DFT results

## Ta3V3N10 (Amm2), +0.5% biaxial strain in the (001) plane
r²SCAN results
lattice constant a: 10.01 Å
lattice constant b: 3.854 Å
lattice constant c: 9.825 Å
density: 7.319 g/cm³
mean distance to the nearest neighbour: 1.906 Å
shortest distance from Ta to its first shell of neighbours: 1.992 Å

## Co2 Ge1 V1 (Fm-3m, no. 225)
PBEsol results
lattice constant a: 5.692 Å
density: 8.696 g/cm³
mean distance to the nearest neighbour: 2.465 Å